Simulation summary

IrO$_2$ (iridium oxide) (P4$_2$/mnm, #136), Ti in solid solution, chemical-potential range limited by precipitation of the pure elements or by vacancies forming spontaneously, without other compounds as competing phases
functional: DFT-r2SCAN
remark: not checked against measurements; this route is in doubt
equilibrium activation energy for diffusion by the interstitial mechanism, relative to its most stable site (Ir-rich limit): 4.59 eV
equilibrium activation energy for diffusion by the interstitial mechanism, relative to its most stable site (O-rich limit): 7.45 eV

HfN (hafnium nitride) (Fm$\bar{3}$m, #225), Sn in solid solution, chemical-potential range limited by precipitation of the pure elements or by vacancies forming spontaneously, without other compounds as competing phases
functional: PBEsol on r2SCAN geometries
remark: not checked against measurements
equilibrium activation energy for diffusion by the interstitial mechanism, relative to its most stable site (Hf-rich limit): 10.32 eV
equilibrium activation energy for diffusion by the interstitial mechanism, relative to its most stable site (N-rich limit): 12.22 eV

IrSi (Pnma), dissolved Fe, rich limits set by the pure elements or spontaneous vacancies, ignoring other compounds
functional: PBEsol on r2SCAN geometries
remark: not checked against measurements
equilibrium activation energy for diffusion by the interstitial mechanism, relative to its most stable site (Ir-rich limit): 2.64 eV
equilibrium activation energy for diffusion by the interstitial mechanism, relative to its most stable site (Si-rich limit): 4.10 eV

Nb (Im-3m), dissolved Cr
functional: RPBE on r2SCAN geometries
remark: the same calculation in r2SCAN missed its lab check
equilibrium activation energy for diffusion by the interstitial mechanism, relative to its most stable site: 2.62 eV